rhombohedral Nb3V3Pt2 in #155; N12; calculated band gap 0.00 eV
monoclinic Cd3Hg2S3Se2 in #5, (100)-oriented surface, slab thickness = 9.4 Å; DFT-HSE06; calculated band gap 2.07 eV
hexagonal RuSnPb7 in #174; MACE-MPA-0 (machine-learned potential); K_0 41 GPa
monoclinic Hf2SnS4Se2 in #8, 2D sheet, 2-layer stack; mTASK; hole effective mass (harmonic mean over directions) 0.399 m0
Pt6CuNi3Al6 in I4mm; EAM (force field) (remark: doubtful: it relaxed to a cell whose proportions differ from the given one's by over 8%); speed of sound (shear waves, polycrystal) 2.163 km/s; Debye temperature from elastic constants 298.5 K
trigonal Mg2Al2Se3Te2 in #164; rVV10; E_f -0.88 eV atom⁻¹
tetragonal Co3Ni2Si5 in #123; DFT-PBEsol; lowest q = 0 optical phonon frequency ν_opt (minus sign if imaginary) 68.67 cm^-1
orthorhombic Mg3Zn2 in #71, (100)-oriented surface, slab thickness = 8.8 Å; MS0 (remark: doubtful: it includes the strain energy of another functional's geometry); surface energy γ 0.92 J/m2
ScHfAg, (001) film, about 12 Å thick ({001} on the underlying tetragonal axes), with Li for the outermost Sc; DFT-r2SCAN; work function φ 3.59 eV
Hf4ZrS5Se5 in Cm, P substituting for Se (site 5 of 5), 1 in 10; TM; calculated maximum gap around the Fermi energy 0.712 eV; calculated highest occupied to lowest unoccupied eigenvalue gap 0.000 eV
tetragonal MgY2Ag in #123, (110)-oriented surface, slab thickness = 10.4 Å; DFT-r2SCAN; mean distance to the closest neighbouring atom 3.073 angstrom; geometric slab thickness excluding atomic radii 7.936 angstrom; shortest interatomic distance 2.989 angstrom
monoclinic K2HSBr in #11; HSE12s; calculated band gap 4.59 eV
tetragonal Nb4Ru5Zn in #123; DFT-r2SCAN; D(E) averaged from about 0.2 eV below to about 0.2 eV above E_F 0.952 states/eV per atom
C40 WSi2, substitutional lithium impurity at the tungsten site, 1 out of 9; DFT-HSE06; calculated highest occupied to lowest unoccupied eigenvalue gap 0.000 eV
monoclinic Fe5Ga in #12, (100)-oriented surface, slab thickness = 13.8 Å; DFT-HSE06; D(E) averaged from about 0.2 eV below to about 0.2 eV above E_F 0.303 states/eV per atom; spin polarisation of the electronic states near the Fermi level -15.64 %; largest local spin magnetic moment μ_spin 3.148 μB
tetragonal CaRuCuSi2 in #119, (100)-oriented surface, slab thickness = 9.9 Å; r2SCAN+SOC; work function φ 4.02 eV